First-principles data

* Al<sub>3</sub>Ir [P6<sub>3</sub>/mmc, hexagonal], rearranged defect that began as C on Al's site, relaxed from a start on the 4f Al site: r2SCAN (remark: the lattice has imaginary phonons in one or more functionals; a host atom left its site as it relaxed; may depend on the cell's size; another form has nearly the same energy) relaxation volume V<sub>rel</sub> calculated with a supercell of 192 lattice sites 5.9 Å^3, nearest defect atom–Al distance 1.97 Å, relaxation displacement of the C defect atom away from the site where it began 1.90 Å
* α-cristobalite SiO<sub>2</sub>(101) with 4.9 F atoms per nm², ligand transfer F* + Htfac → tfac* + HF (tfac = trifluoroacetylacetonate), which hands tfac to a top Si atom (originally bonded to 3 O and 1 F), A = 1.63 nm² per surface cell: transition-state theory on HSE06-D3(BJ)//r2SCAN+rVV10 (remark: r2SCAN+rVV10 missed its lab check on barriers; the products lie above the transition state) log10 of the reaction rate per free site (s⁻¹) from the gas at 1 Torr and 150 °C -10.7, log10 of the reaction rate per free site (s⁻¹) from the gas at 1 Torr and 250 °C -8.8, log10 of the reaction rate per free site (s⁻¹) from the gas at 1 Torr and 350 °C -7.4, log10 of the rate coefficient in s⁻¹ for crossing the activation barrier from the adsorbed state, 150 °C -3.4, log10 of the rate coefficient in s⁻¹ for crossing the activation barrier from the adsorbed state, 250 °C -0.6, log10 of the rate coefficient in s⁻¹ for crossing the activation barrier from the adsorbed state, 350 °C 1.4